MgCdIn4O8 (space group F-43m) by PBE → S-wave velocity of the polycrystalline material 2.849 km s⁻¹, Debye temperature from elastic constants 395.4 K
Cd12S9Te2Se (space group P31m) by Stillinger-Weber (force field) → S-wave velocity of the polycrystalline material 2.607 km s⁻¹, Debye temperature from elastic constants 289.1 K
In8SbP3As4 (space group R3m) by PET-OMAD-S (machine-learned potential) → S-wave velocity of the polycrystalline material 2.214 km s⁻¹, Debye temperature from elastic constants 242.6 K
YNbO4 (space group P2/c) by PBEsol → S-wave velocity of the polycrystalline material 3.514 km s⁻¹, Debye temperature from elastic constants 510.9 K
HfSnSiGeO8 (space group Cmm2) by PBEsol → S-wave velocity of the polycrystalline material 4.161 km s⁻¹, Debye temperature from elastic constants 631.6 K, mh* (harmonic average over directions) 1.587 m_0
ordered KLi4Ta0.5Nb0.5O5 (space group P1) by MACE-MPA-0 (machine-learned potential) → S-wave velocity of the polycrystalline material 3.245 km s⁻¹, Debye temperature from elastic constants 475.0 K
Sc2AlInN4 (space group Pmmm) by MACE-MPA-0+D3(BJ) (machine-learned potential) → S-wave velocity of the polycrystalline material 5.007 km s⁻¹, Debye temperature from elastic constants 744.2 K
WMoIrCo4Cu (space group Pm) by PET-OMat-S (machine-learned potential) → S-wave velocity of the polycrystalline material 2.947 km s⁻¹, Debye temperature from elastic constants 423.6 K
VPd3Ni2SiGe2 (space group Pm) by SevenNet-l3i5 (machine-learned potential) → S-wave velocity of the polycrystalline material 2.132 km s⁻¹, Debye temperature from elastic constants 298.3 K
ordered GaAl0.5In0.5O3 (space group R3) by MACE-MPA-0 (machine-learned potential) → S-wave velocity of the polycrystalline material 3.704 km s⁻¹, Debye temperature from elastic constants 564.8 K
ordered SrTe0.25Se0.75 (space group Pm-3m) by PBE → S-wave velocity of the polycrystalline material 2.421 km s⁻¹, Debye temperature from elastic constants 248.0 K
ordered ZnSi0.5Ge0.5P2 (space group I-4) by PET-OMat-S (machine-learned potential) → S-wave velocity of the polycrystalline material 3.803 km s⁻¹, Debye temperature from elastic constants 462.4 K
ordered Zr0.75Ti0.25Re2 (space group P3m1) by PET-OMat-S (machine-learned potential) → S-wave velocity of the polycrystalline material 2.073 km s⁻¹, Debye temperature from elastic constants 269.5 K
ZrIn3N4 (space group Pm-3m) by PET-MAD-S 1.6 (machine-learned potential) → S-wave velocity of the polycrystalline material 3.647 km s⁻¹, Debye temperature from elastic constants 518.4 K
ordered Sr0.5Ca0.5Si2 (space group P2/c) by PET-OMAD-S (machine-learned potential) → S-wave velocity of the polycrystalline material 3.426 km s⁻¹, Debye temperature from elastic constants 409.9 K
ordered Mg1.5Zn0.5Sn0.5Si0.5O4 (space group R3m) by PBEsol → S-wave velocity of the polycrystalline material 3.888 km s⁻¹, Debye temperature from elastic constants 591.4 K